DFT results

formula & symmetry & case & functional & substitution energy [eV] \\
\hline
L12 PdCu3 & Pm-3m & Nb substituting for Cu, 1 in 24 & r2SCAN+D3(BJ)-ATM & -0.01 \\
tetragonal KTlCl$_{2}$ & P4/mmm & $\mathrm{Sr_{K}}$, 1/8 substitution & GGA-PBEsol & -0.23 \\